We ran r²SCAN+D3(BJ)-ATM on a neutral Se vacancy (site 1 of 2) in SnSSe (R3m) (24-atom cell, from the pure elements) (remark: doubtful: it includes the strain energy of another functional's geometry) and found that its formation energy is 1.50 eV.

We ran r²SCAN+SOC on a (010)-oriented surface of Ir2Al8Ge (iridium aluminum germanide) (C2/m, #12) (7.1 Å slab) (remark: doubtful: it includes the strain energy of another functional's geometry) and found that its surface energy per unit area is 1.30 J m-2.

When Sr2GeO4 (Fddd, #70) is calculated with HSE06 hybrid DFT, the calculated Eg is 5.24 eV.

When a (100)-oriented surface of YNi2Zn4 intermetallic (I4/mmm, #139) (9.5 Å slab) is calculated with r²SCAN+rVV10, the calculated Eg is 0.00 eV.